DFT-r2SCAN gives amorphous Al22.6Si7.8Ti6.7O62.9 (remark: a learned potential made the glass) a zero-frequency dielectric constant of 8.679.
r²SCAN+rVV10 predicts that amorphous Ta19.5Hf10.5O69.9 (remark: a learned potential made the glass) has a cv (harmonic, 500 K) of 0.336 J/(g K) and a cv (harmonic, 600 K) of 0.349 J/(g K).